ScIrGa$_{2}$ (space group Cmcm), -3% uniaxial deformation along [010]; PET-OMat-S (machine-learned potential); energy difference ΔE with respect to the unstrained lattice: 5.670 meV atom⁻¹; axial stress under uniaxial loading (tensile positive): -3.488 GPa
nine-layer rhombohedral BaRuO$_{3}$, -0.8% uniaxial deformation along [0001]; PET-MAD-S 1.6 (machine-learned potential); energy difference ΔE with respect to the unstrained lattice: 0.458 meV atom⁻¹; axial stress under uniaxial loading (tensile positive): -1.358 GPa
GeTiO$_{4}$ (space group Cc), ε$_{biax}$ = -2% in the (100) plane; DFT (r2SCAN); energy difference ΔE with respect to the unstrained lattice: 0.164 meV atom⁻¹; mean in-plane stress (negative in compression): -0.160 GPa
B$_{4}$PAsSb$_{2}$ (space group I$\bar{4}$2m), ε$_{biax}$ = +1.5% in the (001) plane; DFT (r2SCAN); energy difference ΔE with respect to the unstrained lattice: 5.613 meV atom⁻¹; mean in-plane stress (negative in compression): 3.884 GPa
SrCaAuSb (space group F$\bar{4}$3m), +1.5% [100] uniaxial strain, lateral dimensions fixed; DFT (PBEsol); energy difference ΔE with respect to the unstrained lattice: 1.437 meV atom⁻¹; axial stress under uniaxial loading (tensile positive): 1.107 GPa
PbSnSSe (space group P2/m), ε$_{biax}$ = -0.8% in the (010) plane; MACE-MPA-0 (machine-learned potential); energy difference ΔE with respect to the unstrained lattice: 0.902 meV atom⁻¹; mean in-plane stress (negative in compression): -0.657 GPa
Ga$_{3}$AlP$_{2}$As$_{2}$ (space group Fmm2), shear strain of +1.8% between the [010] and [001] directions; PET-OMAD-S (machine-learned potential); energy difference ΔE with respect to the unstrained lattice: 1.182 meV atom⁻¹; shearing stress (τ): 0.966 GPa
MgZnTe$_{2}$ (space group R3m), ε$_{biax}$ = +0.75% in the (0001) plane; DFT (r2SCAN); energy difference ΔE with respect to the unstrained lattice: 0.869 meV atom⁻¹; mean in-plane stress (negative in compression): 0.614 GPa
Na$_{2}$PdH$_{6}$ (space group Fm$\bar{3}$m), +3% [001] uniaxial strain, lateral dimensions fixed; r²SCAN+D3(BJ); energy difference ΔE with respect to the unstrained lattice: 1.349 meV atom⁻¹; axial stress under uniaxial loading (tensile positive): 1.382 GPa
Cs2SnCl2I2 (space group I4/mmm), -0.8% biaxial strain in the (100) plane; DFT (PBEsol); energy difference ΔE with respect to the unstrained lattice: 0.678 meV atom⁻¹; mean in-plane stress (negative in compression): -0.298 GPa
Mg$_{5}$ZnO$_{6}$ (space group P4/mmm), (001) in-plane biaxial strain of +3%, no out-of-plane cell relaxation; DFT (r2SCAN); energy difference ΔE with respect to the unstrained lattice: 18.83 meV atom⁻¹; mean in-plane stress (negative in compression): 10.24 GPa
Ag (space group Fm$\bar{3}$m), ε$_{biax}$ = +3% in the (111) plane; EAM (force field); energy difference ΔE with respect to the unstrained lattice: 16.23 meV atom⁻¹; mean in-plane stress (negative in compression): 4.647 GPa
Cd$_{4}$S$_{2}$SeTe (space group R3m), +0.75% uniaxial deformation along [1$\bar{1}$00]; DFT (PBEsol); energy difference ΔE with respect to the unstrained lattice: 0.198 meV atom⁻¹; axial stress under uniaxial loading (tensile positive): 0.321 GPa
SnGe$_{5}$C$_{2}$ (space group R3m), ε$_{biax}$ = +1.5% in the (0001) plane; PET-OMAD-S (machine-learned potential); energy difference ΔE with respect to the unstrained lattice: 4.143 meV atom⁻¹; mean in-plane stress (negative in compression): 2.276 GPa
B$_{2}$NP (space group P3m1), ε$_{biax}$ = +1% in the (10$\bar{1}$0) plane; optB88-vdW; energy difference ΔE with respect to the unstrained lattice: 3.026 meV atom⁻¹; mean in-plane stress (negative in compression): 5.252 GPa
3C-SiC (space group F-43m), +1.5% biaxial strain in the (110) plane; Tersoff (force field); energy difference ΔE with respect to the unstrained lattice: 7.656 meV atom⁻¹; mean in-plane stress (negative in compression): 8.155 GPa
Hf$_{2}$ZrGa$_{3}$Al$_{6}$ (space group Fmmm), ε$_{biax}$ = +0.8% in the (001) plane; PET-MAD-S 1.6 (machine-learned potential); energy difference ΔE with respect to the unstrained lattice: 1.932 meV atom⁻¹; mean in-plane stress (negative in compression): 2.203 GPa
KB$_{3}$S$_{5}$ (space group P1), -1.2% uniaxial deformation along [010]; DFT (PBEsol); energy difference ΔE with respect to the unstrained lattice: 1.305 meV atom⁻¹; axial stress under uniaxial loading (tensile positive): -1.438 GPa
half-Heusler TiPtGe (space group F-43m), +1.5% biaxial strain in the (110) plane; DFT (PBEsol); energy difference ΔE with respect to the unstrained lattice: 6.096 meV atom⁻¹; mean in-plane stress (negative in compression): 3.939 GPa
B$_{4}$N$_{2}$PAs (space group R3m), +2.4% [11$\bar{2}$0] uniaxial strain, lateral dimensions fixed; SevenNet-l3i5 (machine-learned potential); energy difference ΔE with respect to the unstrained lattice: 3.222 meV atom⁻¹; axial stress under uniaxial loading (tensile positive): 4.379 GPa
monoclinic RbAsS₂ (space group Cc), (010)-plane biaxial strain: -1%; DFT-LDA; energy difference ΔE with respect to the unstrained lattice: 0.976 meV atom⁻¹; mean in-plane stress (negative in compression): -0.558 GPa
monoclinic Cu$_{2}$SiS$_{3}$ (space group Cc), (001) in-plane biaxial strain of +3%, no out-of-plane cell relaxation; DFT (r2SCAN); energy difference ΔE with respect to the unstrained lattice: 19.23 meV atom⁻¹; mean in-plane stress (negative in compression): 5.455 GPa
chalcopyrite ZnGeP2 (space group I-42d), +2.25% shear strain between [100] and [001]; PET-MAD-S 1.6 (machine-learned potential); energy difference ΔE with respect to the unstrained lattice: 1.860 meV atom⁻¹; shearing stress (τ): 1.354 GPa
zinc-blende AlP, ε$_{biax}$ = +1% in the (110) plane; GFN1-xTB (tight binding); energy difference ΔE with respect to the unstrained lattice: 1.857 meV atom⁻¹; mean in-plane stress (negative in compression): 1.364 GPa